First-principles data

r2SCAN gives Zn at the Cu Σ3 (112)[1-10] symmetric tilt GB (fcc) (solute concentration at the boundary of 1 atom/0.63 nm²) (remark: not checked against measurements) a free-surface segregation energy, ΔE_seg^FS, relative to substitutional solute in bulk Cu, with the solute where cleavage leaves it (negative = segregation favored) of -0.25 eV.